Simulation summary

We ran HLE16 on Mg2Pb3S3Se2 in Imm2, no. 44 and found that its hole mass (harmonic mean over directions) is 0.359 m_e.